Simulation summary

Formula & Symmetry & Case & Theory & Remark & Result \\
\hline
Ti₅Co₄Ag & #123 & - & MS0 & - & average DOS within approximately ±0.2 eV of the Fermi level 0.568 states/eV per atom; spin polarisation near the Fermi level 52.97 %; max. atomic spin moment m_s 1.296 Bohr magnetons \\
Ta₂Al & #139 & - & OFR2 & - & average DOS within approximately ±0.2 eV of the Fermi level 0.944 states/eV per atom; mean Fermi velocity ⟨v_F⟩ 3.033 10⁵ m/s \\
Y₂TaNbSn₂ & #115 & [110], [001] shear strain component = +4.5% & r2SCAN meta-GGA & - & average DOS within approximately ±0.2 eV of the Fermi level 0.970 states/eV per atom; E_strained − E_unstrained 7.637 meV atom⁻¹; shearing stress 2.284 GPa \\
AgAuNiSn & #156 & - & rev-vdW-DF2 & - & average DOS within approximately ±0.2 eV of the Fermi level 0.411 states/eV per atom; mean Fermi velocity ⟨v_F⟩ 5.890 10⁵ m/s \\
Lu₆PdIn₂ & #189 & - & LDA (VWN) & - & average DOS within approximately ±0.2 eV of the Fermi level 1.317 states/eV per atom \\
ordered Ta₀.₅Nb₀.₅Mo & #47 & -1% (010) biaxial strain & WC & - & average DOS within approximately ±0.2 eV of the Fermi level 0.664 states/eV per atom; mean Fermi velocity ⟨v_F⟩ 6.894 10⁵ m/s \\
MoAl₂ & #139 & - & HISS & - & average DOS within approximately ±0.2 eV of the Fermi level 0.548 states/eV per atom; mean Fermi velocity ⟨v_F⟩ 4.147 10⁵ m/s \\
Ta₂CrFeRu₂ & #12 & +4.5% uniaxial deformation along [100], cell otherwise fixed & MS-B86bl & doubtful & average DOS within approximately ±0.2 eV of the Fermi level 1.189 states/eV per atom; spin polarisation near the Fermi level -14.80 %; max. atomic spin moment m_s 2.372 Bohr magnetons \\